Calculated properties

Compound & Symmetry & Method & Remark & Energy relative to the wurtzite structure [meV/atom] \\
\hline
AlN & Fm-3m & PBE & - & 177.3 \\
c-BN & - & GFN1-xTB (tight binding) & - & -23.74 \\
β-GaN & - & PBEsol & doubtful: it includes the strain energy of another functional's geometry & 5.85 \\
ZnO & P63/mmc & r²SCAN & doubtful: it includes the strain energy of another functional's geometry & 290.5 \\